Simulation summary

Formula	Symmetry	System	Method	Remark	Surface energy [J/m²]
Th2La2LiTe5 (0001)	#166	same orientation, cut at a different position	r2SCAN+rVV10	-	0.44
CdPb2O2I2 (001)	#12	-	r2SCAN+rVV10	-	0.18
IrPtBrCl7 (110)	#21	-	r2SCAN+rVV10	may be polar	0.36
CoSc2 (211)	#140	without spin polarization	DFT (PBE)	-	1.10
ThAuSi	P-6m2	(20-21) surface	r2SCAN+rVV10	-	1.76
ZrSr2O4 (111)	#64	-	r2SCAN+rVV10	-	1.24
AlIr3La2 (01-12)	#166	-	DFT (PBE)	-	1.23
ScCu2S2 (01-11)	#164	-	r2SCAN+rVV10	-	0.36
Pd5Rb (10-10)	#191	-	DFT (PBE)	-	0.76
cotunnite-type TaON (001)	-	-	r2SCAN meta-GGA	-	0.89
SnNb2TiH2 (011)	#40	same orientation, cut at a different position	r2SCAN+rVV10	-	1.83
Pt4LaRb (001)	#51	-	r2SCAN+rVV10	-	0.90
Pb2Rh2Ba (001)	#139	-	DFT (PBE)	-	0.46
Rb3W2Co4As6	I4/mmm	(001) surface, another cut	r2SCAN meta-GGA	-	0.64
ZrRhZn	Cmcm	(001) surface	r2SCAN+rVV10	-	2.04
rock-salt VH (100)	-	-	r2SCAN meta-GGA	-	1.74
SnPtCaNa (100)	#216	same orientation, cut at a different position	r2SCAN meta-GGA	-	0.58
Au4Sc4Ba (001)	#129	-	r2SCAN meta-GGA	-	0.30
CsZr4N5	R-3m	(0001) surface, another cut	r2SCAN+rVV10	-	1.31
fcc Ac (111)	-	-	r2SCAN meta-GGA	-	0.63
CuBiTe2 (0001)	#156	-	r2SCAN+rVV10	-	0.26
PtBa2 (110)	#58	-	DFT (PBE)	-	0.40
Au2YBaGe2 (0001)	#187	-	DFT (PBE)	-	0.56
Cu3AcLu2Si3 (0001)	#187	same orientation, cut at a different position	r2SCAN meta-GGA	-	1.52